Simulation summary

| compound | system | method | remark | result |
|---|---|---|---|---|
| amorphous In-Ga-Zn oxide (In:Ga:Zn = 1:3:2) | O atom (bonded to 3 Ga at 1.86 to 1.89 Å), defect-free, quenched sample 5 | r²SCAN | such values missed their lab check; a learned potential made the glass | quadrupole coupling C_Q of ¹⁷O 6.18 MHz; field-gradient asymmetry η 0.48 |
| a-In-Ga-O (cation ratio In:Ga = 1:5) | Ga atom (neighbours O at 1.78, 1.81 and 1.84 Å; nearest metal Ga at 2.82 Å; 1.47 Å from the defect) at an O vacancy (charge +1; the missing O was bonded to 1 In and 2 Ga; nearest metals Ga at 1.5 Å, Ga at 2.0 Å, In at 2.5 Å, Ga at 3.3 Å and Ga at 3.6 Å) | r²SCAN | not checked against measurements; a learned potential made the glass; this method's Ga and In couplings were 30 to 70% too small in two measured radicals; the isotropic part lacks core polarization; this form is never the stable one in HSE06 | isotropic ⁶⁹Ga hyperfine coupling 531 MHz; principal ⁶⁹Ga hyperfine value (smallest in size) 479 MHz; principal ⁶⁹Ga hyperfine value (middle in size) 484 MHz; principal ⁶⁹Ga hyperfine value (largest in size) 632 MHz |
| isolated neutral O–Ar atom pair | spin-polarized (unrestricted), lowest state found | scalar-relativistic CCSD(T) | unlike r2SCAN's | net number of unpaired spins (0.15 Å apart) 0.00; net number of unpaired spins (0.2 Å apart) 0.00; net number of unpaired spins (0.25 Å apart) 0.00; net number of unpaired spins (0.3 Å apart) 0.00; net number of unpaired spins (0.35 Å apart) 0.00 |
| hydrogenated amorphous silicon carbonitride (SiCN:H) with 21% H (modelled as Si46N32C26H28) | reaction Si-H + NH3 → Si-NH2 + H2 of one molecule with one Si-H bond, at one 1.49 Å bond picked for a low product, with the attacked Si bonded to 1 H, 2 N and 1 C, and the leaving H to 1 Si | r2SCAN on r2SCAN+rVV10 geometries | the same calculation in r2SCAN+rVV10 missed its lab check on reaction energies; the glass is a bond-switching model; this glass's gap and easiest reactions may be those of defects | reaction energy (from the free gas and the empty glass, with the by-product removed to the gas, negative if favourable) -0.63 eV |
| glassy InGaZnO₄ | O atom (bonded to 2 In and 1 Zn; 3.91 Å from the defect) at interstitial H (charge -1; as a hydroxyl; nearest metals Zn at 2.4 Å, Ga at 2.7 Å, In at 2.8 Å, In at 2.9 Å and Zn at 3.3 Å) | r²SCAN | such values missed their lab check; a learned potential made the glass; metals trap two of the electrons, and in HSE06 such forms are almost never as stable as charge +1; includes a lasting rearrangement of the glass | quadrupole coupling C_Q of ¹⁷O 5.17 MHz; field-gradient asymmetry η 0.49 |
| the gas-phase reaction TaCl4(NHEt) → TaCl4(NH2) + C2H4 | - | ωB97M-V//PBE0-D3(BJ) in PySCF | not checked against measurements | reaction enthalpy at 298 K 74.0 kJ/mol |
| surface-bound AlH on aluminum-terminated Al₃Ta(110) | - | rev-vdW-DF2 | - | shortest bond from adsorbate Al to surface Al 2.69 Å; shortest bond from adsorbate H to surface Al 1.73 Å; Al-H bond length within the adsorbate 1.89 Å |
| gas-phase dissociation MoO2Cl(NEt2) → MoOCl(NEt2) + O | - | ωB97M-V//ωB97X-D3(BJ) | not checked against measurements; a ground state's spin is unsure | bond dissociation energy at 0 K 6.27 eV |